An inhibitor layer of butylsilane (bound by SiH3(nBu) → SiC4H10* + H2) on clean Ru(0001) surface (1.57 nm² cell) was studied in rev-vdW-DF2//r2SCAN+rVV10 (remark: r2SCAN+rVV10 missed its lab check on layers' densities and losses; some protons have moved), where its saturation coverage (until sites run out or further molecules gain over 2.0 eV less than the first) equals 6.3 molecules per nm².

the reaction TiF* + H* → Ti* + HF* on Si/Ti-terminated C54-TiSi2(131) (axes a < b < c) was studied in optB88-vdW//rev-vdW-DF2 (remark: the same calculation in rev-vdW-DF2 missed its lab check; only an estimate, as no saddle converged), where its activation barrier from the separately adsorbed reactants equals 2.04 eV.

An N atom (in C9H24HfN3O3; bonded to 2 C and Hf, and to Hf of the surface; one of 2 alike) of the adsorbed product of the step O-Hf(NEtMe)3* + O3 → O-Hf(NEtMe)2(NMeCHMe-OOOH)* (earlier: Hf(NEtMe)4 binds at O-H and loses NEtMe as HNEtMe) on monoclinic HfO$_2$($\bar{1}$11) hydroxylated to 2.3 bridged and 2.3 terminal OH groups/nm² (coverage 0.76 per nm²) was studied in PBEsol ΔSCF on r2SCAN+rVV10 geometries (remark: its lab check passed, but had no case like this; the product may have lower forms), where its core-level N 1s binding energy (from the vacuum level of the adsorbate-free surface, calibrated to one measured line) equals 403.36 eV.

Within r2SCAN+rVV10, the etch step (*O)(*Si)(*SiH)SiH + HCl(g) → (*O)(*SiH)SiHCl + *SiH (HCl breaking the Si-Si back bond; O inserted in one of its back bonds) on (2×1)-reconstructed Si(100) surface with each dimer atom capped by a single H (1.18 nm² cell) is found to have a change in the cell's outward dipole (with the products adsorbed, from the surface before the step) of -0.09 e Å.

Within r2SCAN+rVV10, the reaction [C4H9S]* + Ru(EtCp)2 → EtCp* + [C4H9S]Ru(EtCp) (Ru(EtCp)2 = bis(ethylcyclopentadienyl)ruthenium) at a full inhibitor layer of butanethiol (bound by BuSH + OH* → C4H9S* + H2O; 5.2 per nm²), less one molecule per cell, on amorphous InGaZnO4 with 6.9 OH per nm² (1.16 nm² cell) (remark: not checked against measurements; a lower path may exist; from a constrained structure, not a true saddle; one patch of a glass that a learned potential made; the slab has a lower form) is found to have a transition-state energy (relative to the separated reactants) of 3.85 eV and an activation barrier (from the adsorbed state) of 4.55 eV.

SiCl4 adsorbed on amorphous SiO$_2$ with a methylated surface, used as a model of SiOCH, having 2.8 Si-CH$_3$ and 1.4 OH per square nanometer (1.45 nm² cell) was studied in rev-vdW-DF2//r2SCAN+rVV10 (remark: not checked against measurements; one patch of a glass that a learned potential made; the slab may have a lower form), where its molecular adsorption energy (negative if bound) equals -0.43 eV.

Within PBE0-D3(BJ)//ωB97X-D3(BJ), gaseous PH2I (name: iodophosphine) (remark: not checked against measurements) is found to have an adiabatic ionization energy of 9.11 eV, a vertical electron affinity of 0.16 eV, an adiabatic electron affinity of 1.24 eV and an anion vertical detachment energy of 2.36 eV.

Within r2SCAN+rVV10, Cu-for-Se substitution in a freestanding 2H-phase MoSe$_2$ monolayer (remark: such values missed their lab check) is found to have a transition level above valence band (+1/0) of 0.38 eV, a transition level below conduction band (+1/0) of 1.19 eV, a transition level relative to the vacuum level (+1/0) of -5.20 eV, a transition level above valence band (0/-1) of 1.24 eV, a transition level below conduction band (0/-1) of 0.33 eV and a transition level relative to the vacuum level (0/-1) of -4.34 eV.

Within r2SCAN+rVV10//rev-vdW-DF2, the reaction Mo(N(CH3)2)2* + H* → Mo(N(CH3)2)* + HN(CH3)2* on Mo(110) (remark: the same calculation in rev-vdW-DF2 missed its lab check; the saddle is only one stage's, and another may be higher; DFT didn't follow the whole path) is found to have an activation barrier from the separately adsorbed reactants of 1.83 eV.

CHCHCCHCHC* → CCHCHC* + C$_2$H$_2$* on W(110) was studied in RPBE//rev-vdW-DF2 (remark: not checked against measurements), where its reaction energy (each species adsorbed separately) equals -1.24 eV.

The reaction O-H* + GaCl3 → O-GaCl2* + HCl on amorphous Al2O3 with 7.2 OH per nm² (1.11 nm² cell) was studied in optB88-vdW//r2SCAN+rVV10 (remark: r2SCAN+rVV10 missed its lab check on barriers; one patch of a glass that a learned potential made; other bonds change too; the saddle covers only part of the step; the slab has a lower form), where its transition-state energy (relative to the separated reactants) equals -0.80 eV.

the N-for-O substitution in amorphous In-Zn oxide with 1 In to every 3 Zn (at an O site originally bonded to Zn at 1.98 Å, Zn at 2.03 Å, Zn at 2.04 Å, In at 2.06 Å) was studied in HSE06 (relaxed in HSE06) (remark: a learned potential made the glass; not checked against measurements, and a related check on crystals missed; one site in one model), where its transition level below conduction band (+1/0) equals 0.51 eV, its transition level below conduction band (0/-1) equals 0.60 eV, its transition level above valence band (+1/-1) equals 1.43 eV, its transition level above valence band (+1/0) equals 1.48 eV and its transition level above valence band (0/-1) equals 1.39 eV.

the reaction ScBr* → Sc* + Br* on Al/Sc-terminated Al3Sc(111) precovered with 13.8 Al per nm² (1.16 nm² cell) was studied in optB88-vdW//rev-vdW-DF2 (remark: the same calculation in rev-vdW-DF2 missed its lab check on clean surfaces' barriers), where its activation barrier from the adsorbed reactant equals 1.24 eV, its reverse activation barrier from the separately adsorbed products equals 0.10 eV and its energy of the transition state less that on the clean surface, both relative to the gas equals 0.63 eV.

Within transition-state theory on optB88-vdW//r2SCAN+rVV10, the reaction N-H* + HfCpCl3 → N-HfCl3* + CpH (HfCpCl3 = trichloro(cyclopentadienyl)hafnium) on non-crystalline Si$_3$N$_4$ with 4.3 surface NH$_2$ and 4.3 surface NH per square nanometer (1.16 nm² cell, gas at 10 Pa) (remark: r2SCAN+rVV10 missed its lab check on sticking probabilities; its edge-sharing tetrahedra may be unusually reactive; one patch of a glass that a learned potential made; the slab has a lower form; with estimated vibrations) is found to have a log10 of the rate constant of the reaction from the adsorbed state in s⁻¹ (250 °C) of -2.2.

The band of the antisymmetric C-H stretch of CH3 bonded to Si (the lower in wavenumber of 2 such; 2 modes per cell) at the reacting site after the step SiMe3(NMe2) → SiMe3* + NMe2* on bare AlN(10-10) (0.9 nm² cell) was studied in PBEsol (remark: not checked against measurements; the product may have lower forms; rough, from few k-points), where its infrared intensity (per cell, summed over both in-plane directions) equals 18 km/mol.

Within LAK on r2SCAN geometries, the 3C polytype of SiC (F-43m) with phosphorus substituting for 3.7% of the silicon at a dopant density of 1.8×10²¹ cm⁻³ (periodic array of neutral dopants, at the undoped r2SCAN lattice, no spin-orbit coupling) (remark: not checked against measurements) is found to have a dopant scattering potential for electrons (rms matrix element times cell volume, between states 0.96 Å⁻¹ apart and 0.89 eV from the band edge) of 23 eV Å³.